Computed values

Q: What does rev-vdW-DF2 give for the surface reaction Rh(acac)2(ads) → Rh(acac)(ads) + acac(ads) on Rh(111) (acac: acetylacetonate) (remark: DFT didn't follow the whole path)?
A: The d_TS(Rh-O), breaking bond is 2.73 Å, the modulus of the imaginary harmonic frequency of the transition structure on a rigid slab is 28 cm⁻¹, the Q_ads^TS (Bader, net) is -0.65 e and the zero-point vibrational energy correction to the forward reaction barrier is -0.04 eV.

Q: What does rev-vdW-DF2 give for the reaction Rh(CH3C(O)CHC(CH2)O)(acac)* → Rh(acac)* + CH3C(O)CHC(CH2)O* on Si-terminated MnP-type RhSi(011) (axes b < a < c) (acac: acetylacetonate) (remark: the surface itself rearranges; the saddle is mainly another motion than the bond's breaking)?
A: The d_TS(Rh-O), breaking bond is 2.56 Å, the modulus of the imaginary harmonic frequency of the transition structure on a rigid slab is 63 cm⁻¹, the Q_ads^TS (Bader, net) is -2.59 e and the zero-point vibrational energy correction to the forward reaction barrier is 0.00 eV.